DFT results

compound  space group  case  theory  remark  surface energy per unit area [J/m2]  experiment
Sn$_4$As$_3$ (10$\bar{1}$1)  #166  3.6 Å film  LDA  doubtful: it includes the strain energy of another functional's geometry  0.7  -
gold(III) oxide (010)  #43  6.4 Å film  GGA-PBEsol  -  1.3  -
Ruddlesden-Popper barium orthoplumbate (001)  -  13.3 Å film  GGA-PBEsol  -  0.6  -
Pt$_2$Ni (0001)  #164  12.9 Å film  WC  doubtful: it includes the strain energy of another functional's geometry  1.6  -
Cu$_5$Zn$_2$ (001)  #12  5.8 Å film  LDA  doubtful: it includes the strain energy of another functional's geometry  2.3  -
titanium aluminide (11$\bar{2}$0)  #187  10.0 Å film  MEAM (force field)  -  1.8  -
MgAgAs-type LuNiSb (110)  -  4.4 Å film  optB88-vdW  doubtful: it includes the strain energy of another functional's geometry  1.4  -
CsCl-type ScCu (110)  -  4.6 Å film  GGA-PBE  -  1.2  -
monoclinic zirconia (100)  -  15.2 Å film  rigid-ion Morse (force field)  -  2.7  ZrO2 (monoclinic, P21/c): mean surface energy 2.9 J/m² (surface enthalpy, hydrated surface, averaged over facets, calorimetry on nanoparticles)
hexagonal Na3Sb  P63/mmc  (0001) surface, 9.5 Å film  GGA-PBE  -  0.3  -
InGaPSb (11$\bar{2}$0)  #156  8.4 Å film  GGA-PBE  doubtful: it includes the strain energy of another functional's geometry  0.4  -
tetragonal rutile vanadium dioxide (001)  -  5.6 Å film  GGA-PBEsol  -  1.2  -
Pt2GeSi  P21  (001) surface, 10.9 Å film  GGA-PBEsol  -  0.9  -
β-tin silicon (001)  #141  10.6 Å film  r²SCAN  doubtful: it includes the strain energy of another functional's geometry  0.7  Si (Fd-3m): surface energy 1.23 J/m² ({111} implied)
Zn$_2$C (001)  #136  8.2 Å film  PBEsol+D3(BJ)  doubtful: it includes the strain energy of another functional's geometry  2.0  -
tetragonal BaNi$_2$As$_2$ (100)  -  4.1 Å film  PET-OMat-S (machine-learned potential)  -  0.5  -